DFT results

formula & symmetry & system & theory & average κ_L at 300 K (MLIP, BTE) [W/(m K)] & lattice thermal conductivity (LTC) along the highest-LTC direction, MLFF-based BTE, 300 K [W/(m K)] & MLIP-BTE phonon thermal conductivity at 300 K, minimised over all directions [W/(m K)] & max-to-min anisotropy ratio of the phonon thermal conductivity at 300 K from BTE calculations with a machine-learned force field & average isotopically pure lattice thermal conductivity at 300 K (BTE, machine-learning potential) [W/(m K)] & average phonon broadening relative to mode frequency at 300 K from the BTE with a machine-learning force field [%] \\
\hline
KNiIO6 & P312 & temperature: 300 & Boltzmann equation in PET-MAD, on a structure that the potential relaxed and DFT didn't & 7.89 & 11.08 & 1.49 & 7.43 & 7.97 & 1.1 \\
Pb2MgMoO6 & Pmn2_1 & temperature: 300 & Boltzmann equation in PET-MAD, on a structure that the potential relaxed and DFT didn't & 1.39 & 1.84 & 1.04 & 1.76 & 1.40 & 5.9 \\
CsTa(BO3)2 & R-3m & temperature: 300 & Boltzmann equation in PET-MAD, on a structure that the potential relaxed and DFT didn't & 1.85 & 2.50 & 0.53 & 4.76 & 1.86 & 6.5 \\
Sc6MoO12 & R-3 & temperature: 300 & Boltzmann equation in PET-MAD, on a structure that the potential relaxed and DFT didn't & 4.28 & 6.01 & 3.42 & 1.76 & 4.29 & 3.6 \\
Rb2Li2TiTe4 & P4_2/mcm & temperature: 300 & Boltzmann equation in PET-MAD, on a structure that the potential relaxed and DFT didn't & 0.34 & 0.38 & 0.26 & 1.48 & 0.35 & 5.3 \\
Li2ThSb2 & P-3m1 & temperature: 300, grain: 50 & Boltzmann equation in PET-MAD, on a structure that the potential relaxed and DFT didn't & 5.93 & 6.92 & 3.93 & 1.76 & 6.00 & 0.8 \\
MgSc2S4 & Fd-3m & temperature: 300, grain: 50 & Boltzmann equation in PET-MAD, on a structure that the potential relaxed and DFT didn't & 11.32 & 11.32 & 11.32 & 1.00 & 11.42 & 0.9 \\
ThCu2P2 & Pnma & temperature: 300 & Boltzmann equation in PET-MAD, on a structure that the potential relaxed and DFT didn't & 2.91 & 4.51 & 2.08 & 2.17 & 2.91 & 2.4 \\
Li2Pd2O3 & P42/nmc & temperature: 300 & Boltzmann equation in PET-MAD, on a structure that the potential relaxed and DFT didn't & 6.22 & 6.82 & 5.03 & 1.36 & 6.32 & 6.2 \\
KMgP & P4/nmm & temperature: 300 & Boltzmann equation in PET-OMAD (on a structure that the potential relaxed and DFT didn't) & 3.50 & 4.30 & 1.80 & 2.44 & 3.50 & 1.9 \\
Ba2SrSiO & Pnma & temperature: 300 & Boltzmann equation in PET-MAD, on a structure that the potential relaxed and DFT didn't & 1.61 & 1.77 & 1.42 & 1.25 & 1.61 & 5.0 \\
RaNiO3 & P6_3/mmc & temperature: 300 & Boltzmann equation in PET-MAD, on a structure that the potential relaxed and DFT didn't & 15.93 & 42.36 & 2.72 & 15.57 & 16.87 & 1.2 \\